Calculated properties

Formula & Symmetry & Theory & λ$_{dip}$ (reflectance) [nm] & Reflectance R(λ$_{dip}$) [%] \\
\hline
Pu$_{3}$CSb & Pm-3m, cubic & r2SCAN & 440 & 36 \\
Ca$_{3}$Ni$_{7}$Zn$_{2}$ & R-3m, rhombohedral & r2SCAN & 390 & 39 \\